1. F-43m GaAs(110) on I-42d CdSnP2(110): HSE06 (remark: not checked against measurements) valence band lineup (GaAs measured from CdSnP2) 0.31 eV, conduction band lineup (GaAs measured from CdSnP2) 0.44 eV
2. InAlP (In content 68.75%)/In0.625Al0.375As0.1875P0.8125, (001) orientation, at the in-plane lattice constant of InP: HSE06+SOC conduction band lineup (In0.625Al0.375As0.1875P0.8125 measured from In0.6875Al0.3125P) -0.003 eV, valence band lineup (In0.6875Al0.3125P measured from In0.625Al0.375As0.1875P0.8125) -0.044 eV, calculated energy gap of In0.6875Al0.3125P 1.835 eV, calculated energy gap of In0.625Al0.375As0.1875P0.8125 1.788 eV
3. TiO2-terminated SrTiO3(001) (cubic perovskite structure)–Ir(111) interface: r2SCAN+rVV10 with HSE06 band edges n-type Schottky barrier height 0.52 eV
4. film of tetragonal MoSi2(110) on α-BaCu2S2(001): r2SCAN+rVV10 with HSE06 band edges (remark: this method failed a lab check: a barrier's change between two metals on one substrate) n-type Schottky barrier height 1.40 eV, p-type Schottky barrier height 0.63 eV
5. Hf2Si/4H-SiC(000-1) Schottky junction: r2SCAN with HSE06 band edges (remark: this method failed its lab check) n-type Schottky barrier height 1.05 eV, p-type Schottky barrier height 2.09 eV
6. Pm-3m PdCu3(100) on Pa-3 RuS2(100): r2SCAN+rVV10 minimum interfacial distance 2.26 angstrom, interfacial dipole 0.24 eV
7. amorphous Al0.8Dy0.2O1.5 on GaN: dielectric-dependent PBE0 (remark: a learned potential made the glass; 4f levels left out) calculated band gap of the dielectric 6.822 eV
8. InP/In0.8125Ga0.1875As0.3125P0.6875, (001) orientation, at the in-plane lattice constant of InP: HSE06+SOC conduction band lineup (In0.8125Ga0.1875As0.3125P0.6875 measured from InP) -0.115 eV, valence band lineup (InP measured from In0.8125Ga0.1875As0.3125P0.6875) -0.172 eV, calculated energy gap of InP 1.384 eV, calculated energy gap of In0.8125Ga0.1875As0.3125P0.6875 1.097 eV